First-principles data

r2SCAN + a Boltzmann size-effect model run on CoYSi2 (Cmcm, #63), (010)-oriented single crystal, current direction [001], completely diffuse boundary scattering at the surfaces (remark: not checked against measurements; its bulk resistivity comes from a calculation that missed its lab check) finished: ρ(295 K) of a square wire, w = h = 5 nm = 26.2 micro-ohm cm, ρ(295 K) of a square wire, w = h = 10 nm = 21.0 micro-ohm cm, ρ(295 K) of a square wire, w = h = 20 nm = 18.3 micro-ohm cm
RPBE + a Boltzmann size-effect model run on WNi4 (I4/m), averaged over orientations, single crystal with fully diffuse surfaces (remark: not checked against measurements; its bulk resistivity comes from a calculation that missed its lab check) finished: ρ(295 K) of a square wire, w = h = 5 nm = 57.9 micro-ohm cm, ρ(295 K) of a square wire, w = h = 10 nm = 44.0 micro-ohm cm, ρ(295 K) of a square wire, w = h = 20 nm = 37.2 micro-ohm cm, ρ(295 K) of a square wire, w = h = 50 nm = 33.3 micro-ohm cm
r2SCAN + a Boltzmann size-effect model run on InPd2 (Pnma, #62), (111)-oriented single crystal, current direction [1-10], completely diffuse boundary scattering at the surfaces (remark: not checked against measurements; its bulk resistivity comes from a calculation that missed its lab check) finished: ρ(295 K) of a square wire, w = h = 5 nm = 64.4 micro-ohm cm, ρ(295 K) of a square wire, w = h = 10 nm = 41.3 micro-ohm cm, ρ(295 K) of a square wire, w = h = 20 nm = 29.5 micro-ohm cm
r2SCAN + a Boltzmann size-effect model run on CoYGe2 (Cmcm, #63), (001)-oriented single crystal, current direction [100], completely diffuse boundary scattering at the surfaces (remark: not checked against measurements; its bulk resistivity comes from a calculation that missed its lab check) finished: ρ(295 K) of a square wire, w = h = 5 nm = 39.0 micro-ohm cm, ρ(295 K) of a square wire, w = h = 10 nm = 27.5 micro-ohm cm, ρ(295 K) of a square wire, w = h = 20 nm = 22.0 micro-ohm cm